First-principles data

CsRbReO4 (I-4, #82) by r2SCAN+rVV10 → energy above the ground-state hull 133 meV atom⁻¹, energy of cohesion 4.86 eV/atom, density 3.96 g cm⁻³, SOC-corrected formation energy -1.849 eV/atom
NdRu2Ge2 (I4/mmm) by r2SCAN → mean net atomic charge of Nd from Bader analysis 1.64 e, mean net atomic charge of Ru from Bader analysis -0.61 e, mean net atomic charge of Ge from Bader analysis -0.21 e
Li8CrS6 (P63cm, #185) by r2SCAN → NV (300 K) 1.1e+20 cm^-3, separation of the two highest valence bands in the VBM spin channel 0.02 eV, depth of the opposite-spin valence-band top below the VBM 0.56 eV
RbSiAsS4 (P21/m, #11) by r2SCAN+rVV10 → mean net atomic charge of Rb from Bader analysis 0.85 e, mean net atomic charge of Si from Bader analysis 2.68 e, mean net atomic charge of As from Bader analysis 0.96 e, mean net atomic charge of S from Bader analysis -1.12 e